Calculated properties

## Ir2Si in P63/mmc
DFT-LDA results
remark: doubtful: it includes the strain energy of another functional's geometry
formation energy from the elements: -0.34 eV/atom

## Ba2TiNbO6 in P4/mmm
DFT (PBEsol) results
formation energy from the elements: -3.11 eV/atom

## LaScSi2O7 in C2
MACE-MPA-0+D3(BJ) (machine-learned potential) results
remark: without LO-TO splitting
top zone-centre optical mode: 949 cm⁻¹

## CuAl2SnO6 in P-3m1
PBE+D3(BJ) results
formation energy from the elements: -1.94 eV/atom

## MgCdHg2Te4 in Pmm2
PET-MAD-S 1.6 (machine-learned potential) results
compression modulus: 39 GPa

## InGaSe2, sheet, +1.6% uniaxial strain along a shortest lattice vector
PET-OMAD-S (machine-learned potential) results
E_strain: 1.226 meV atom⁻¹
uniaxial stress as force per unit width (positive for tension): 0.771 N/m

## elemental manganese in Fm-3m
DFT (PBE) results
remark: doubtful
mass per unit volume: 8.497 g/cm^3
average nearest-neighbour interatomic distance: 2.476 Å
unit-cell parameter a: 3.502 Å
average nearest-neighbor distance at the 12-coordinate Mn site: 2.476 Å
measured: Mn (bcc): density 7.43 g/cm³ (293 K)

## Si3C in P3m1, under 1.5 GPa pressure
MACE-MPA-0 (machine-learned potential) results
volume: 14.4 Å³/atom